Simulation summary

ωB97M-V//ωB97X-D3(BJ) predicts that the gas-phase dissociative electron attachment e⁻ + V(OiPr)2 → V(OiPr)⁻ + OiPr (remark: not checked against measurements) has a thermodynamic threshold energy at 0 K of 4.01 eV.

transition-state theory on HSE06-D3(BJ)//r2SCAN+rVV10 predicts that the reaction H* + H* → H2(g) (recombinative desorption) with one atom from each of two neighbouring top atoms that aren't dimerised (GeH-H and GeH-H) on hydrogen-terminated Ge(001)-2×1 surface (2.56 nm² cell) (remark: r2SCAN+rVV10 missed its lab check on barriers; a lower path may exist) has a log10 k (k in s⁻¹) at 300 °C of -2.8, a log10 k (k in s⁻¹) at 400 °C of -0.1 and a log10 k (k in s⁻¹) at 500 °C of 2.0.